Formula, Symmetry, System, Method, Remark, Distance of the molybdenum atom from its nominal lattice position [angstrom]
cubic BAs, F4̄3m, "Mo-for-B substitution (Mo_B), zero net charge, N↑ − N↓ = 1", r2SCAN, "rough, as its electronic state depends on the k-points", 0.01